Computed values

Q: What does r2SCAN+U give for monoclinic As2FeO6 (#12) (at a temperature of 600 K)?
A: The median speed (heat carriers along the best direction) is 3.1 km/s and the median lifetime (heat carriers along the best direction) is 4.0 ps.

Task: estimate the r2SCAN result for cubic BH10Li4N3 (#199).
Answer: mean phonon frequency (Li) 370 cm-1, mean phonon frequency (B) 571 cm-1, mean phonon frequency (N) 447 cm-1 and mean phonon frequency (H) 1473 cm-1

Q: What does r2SCAN+rVV10 give for SnGe2Se3 (P3m1) (at 300 K)?
A: The median free path (heat carriers) is 5.2 nm, the median speed (heat carriers) is 1.7 km/s and the median lifetime (heat carriers) is 2.9 ps.

Task: estimate the r2SCAN+rVV10 result for monoclinic yttrium trichloride (#12).
Answer: isochoric specific heat at 298 K 0.479 J/(g K)

Q: What does r2SCAN give for CuMnHfS4 (Imma) (remark: may be too low, without LO-TO splitting)?
A: The highest phonon frequency is 389 cm-1.

Task: estimate the r2SCAN result for monoclinic platinum gold sulfide (Pt2AuS4) (#10) (at a temperature of 300 K).
Answer: frequency below which heat is carried (50%) 116 cm-1 and frequency below which heat is carried (90%) 168 cm-1

Q: What does r2SCAN+rVV10 and r2SCAN give for monoclinic GeSe3Si (#12)?
A: The electron Frohlich coupling is 0.550, the electron polaron binding is 16 meV, the electron polaron mass is 0.41 m_e, the hole Frohlich coupling is 0.899, the hole polaron binding is 27 meV and the hole polaron mass is 1.0 m_e.

Q: What does r2SCAN give for monoclinic FO2SbSr (#11) (at a temperature of 300 K)?
A: The frequency below which heat is carried in 100 nm grains (50%) is 63 cm-1 and the frequency below which heat is carried in 100 nm grains (90%) is 369 cm-1.